DFT results

Q: What does r2SCAN+rVV10 give for C5H9DyN2O8 (#20) (remark: 4f levels left out)?
A: The rate of change of the band gap with pressure is -19.4 meV/GPa, the theoretical hydrostatic deformation potential of the gap (dE_g/dlnV) is 0.82 eV, the theoretical direct band gap deformation potential ∂Eg,dir/∂ln V is 0.48 eV and the bulk modulus is 42.1 GPa.

Q: What does r2SCAN give for NbBa2O3N (#63)?
A: The elastic modulus c44 is 71.9 GPa, the elastic modulus c55 is 40.2 GPa and the elastic modulus c66 is 40.0 GPa.

Q: What does r2SCAN+rVV10 give for Pu3PaNa3Se8 (#166)?
A: The principal component of the electric field gradient at the sodium site is -0.074 ×10²¹ V/m², the ηQ(Na) is 0.46, the Na quadrupolar coupling constant CQ (absolute value) is 0.187 MHz and the position of the highest-frequency peak in the sodium NQR spectrum is 0.097 MHz.

Task: estimate the r2SCAN+rVV10 result for C11H15BO3 (#2).
Answer: ⟨V_Bader⟩(C) 9.7 Å3, ⟨V_Bader⟩(H) 5.9 Å3, ⟨V_Bader⟩(B) 2.1 Å3 and ⟨V_Bader⟩(O) 15.9 Å3

Q: What does r2SCAN give for PtPd2Ni2 (#71)?
A: The ⟨V_Bader⟩(Ni) is 10.4 Å3, the ⟨V_Bader⟩(Pd) is 14.9 Å3 and the ⟨V_Bader⟩(Pt) is 16.6 Å3.

Q: What does r2SCAN give for Zr6ZnSn (Pm-3) (remark: metallic, and in good metals electrons carry most of the heat)?
A: The κel at room temperature from the Wiedemann–Franz relation is 10 W/mK, the ratio of bulk modulus to shear modulus is 1.86, the longitudinal wave velocity is 4.99 km/s, the vt is 2.79 km/s, the vm is 3.11 km/s, the Debye temperature θD is 333 K and the minimum lattice thermal conductivity is 0.76 W/mK.

Q: What does r2SCAN give for In3PdY3Ge2 (#189)?
A: The mean interband ε″ (800–2500 nm) is 23.

Q: What does r2SCAN give for IrZnAsO6 (#163)?
A: The ⟨V_Bader⟩(Zn) is 9.1 Å3, the ⟨V_Bader⟩(Ir) is 11.4 Å3, the ⟨V_Bader⟩(As) is 6.0 Å3 and the ⟨V_Bader⟩(O) is 11.3 Å3.

Task: estimate the r2SCAN result for PtPd6Mg (#123).
Answer: mean interband ε″ (800–2500 nm) 51

Task: estimate the r2SCAN+U result for URbO3 (#221).
Answer: density-of-states mass of conduction electrons 4.2 m₀, effective conduction band density of states (300 K) 2.2e+20 cm^-3, energy distance to the next-lowest conduction band with the same spin orientation 0.00 eV and separation of the two highest valence bands in the VBM spin channel 0.85 eV

Q: What does r2SCAN give for FeCeH5 (#71)?
A: The principal component of the electric field gradient at the iron site is 10.7 ×10²¹ V/m² and the ηQ(Fe) is 0.16.

Q: What does r2SCAN+rVV10 give for ZnLuFrTe3 (#63)?
A: The nearest-neighbour bond length d(Zn–Te) is 2.63 Å, the nearest-neighbour bond length d(Lu–Te) is 3.03 Å and the nearest-neighbour bond length d(Fr–Te) is 3.88 Å.